Computed values

crystal & symmetry & theory & Reuss bulk modulus at 300 K by a learned potential [GPa] \\
\hline
W$_{2}$ReSi$_{2}$ & P4/mbm & PET-OMat, Reuss's bound at 300 K (on a structure that the potential relaxed and DFT didn't) & 228 \\
Rb$_{2}$KVF$_{6}$ & I4/m & PET-OMat, Reuss's bound at 300 K (on a structure that the potential relaxed and DFT didn't) & 28 \\